We ran ωB97X-D3(BJ) on the reactant complex of the gas-phase oxidative addition RhH(PF3)3 + N2H4 → RhH(NH2)2(PF3)3 (singlet) and found that its interatomic distance for the N–N bond that undergoes cleavage is 1.43 Å, its Mayer BO for the N-N bond that undergoes cleavage is 1.08, its Rh···N separation for the shorter bond made in the reaction is 2.28 Å, its Mayer bond order of the shorter Rh-N bond formed in the reaction is 0.38, its Rh–N distance for the longer bond formed in the reaction is 3.12 Å and its Mayer bond order of the longer Rh-N bond formed in the reaction is 0.03.